YCo4Ni (No. 194) by r2SCAN meta-GGA => density ρ 7.76 g cm⁻³, energy relative to the most stable decomposition products 39 meV/atom, cohesive energy per atom 4.72 eV per atom, DOS at the Fermi level 0.72 per eV per atom
BiGeTe3 (R-3) by DFT-LDA => density ρ 7.03 g cm⁻³, DOS at the Fermi level 0.00 per eV per atom
Cs2SrH4 (No. 139) by r2SCAN meta-GGA => density ρ 3.23 g cm⁻³, energy relative to the most stable decomposition products 14 meV/atom, cohesive energy per atom 2.20 eV per atom
NaBaBi (No. 62) by DFT (PBE) => density ρ 5.44 g cm⁻³, energy relative to the most stable decomposition products 9 meV/atom, cohesive energy per atom 2.61 eV per atom
MnScTiO4 (No. 15) by r²SCAN+U => density ρ 4.19 g cm⁻³, energy relative to the most stable decomposition products 22 meV/atom
W2CoP2 (P-4m2) by r2SCAN meta-GGA => density ρ 12.05 g cm⁻³, energy relative to the most stable decomposition products 65 meV/atom, cohesive energy per atom 5.81 eV per atom, DOS at the Fermi level 0.24 per eV per atom
RbTlBi2O4 (C2) by r2SCAN meta-GGA => density ρ 7.40 g cm⁻³, cohesive energy per atom 3.58 eV per atom
K2PdI6 (No. 87) by r²SCAN+rVV10 => density ρ 4.78 g cm⁻³, energy relative to the most stable decomposition products -1 meV/atom, cohesive energy per atom 2.52 eV per atom
TlPd3O4 (No. 225) by DFT (PBE) => density ρ 8.50 g cm⁻³, energy relative to the most stable decomposition products -105 meV/atom, cohesive energy per atom 3.80 eV per atom [experiment: density 8.83 g/cm³ (cubic, calculated from lattice constant, X-ray density)]
Ba2Ag2BeS4 (No. 70) by r²SCAN+rVV10 => density ρ 5.06 g cm⁻³, energy relative to the most stable decomposition products 70 meV/atom, cohesive energy per atom 4.34 eV per atom
K4Y3U2S10 (R-3m) by r2SCAN meta-GGA => density ρ 3.98 g cm⁻³, energy relative to the most stable decomposition products 18 meV/atom, cohesive energy per atom 5.00 eV per atom, DOS at the Fermi level 0.20 per eV per atom
Ac2FeAlO6 (P4/mmm) by r²SCAN+U => density ρ 8.70 g cm⁻³, energy relative to the most stable decomposition products 10 meV/atom